DFT results

[hybrid DFT (HSE06)] CsBr2 (space group C2/m): theoretical band gap = 3.10 eV
[DFT (r2SCAN)] Mg4NiRh (space group #65) (remark: without LO-TO splitting): highest zone-center phonon = 318 cm⁻¹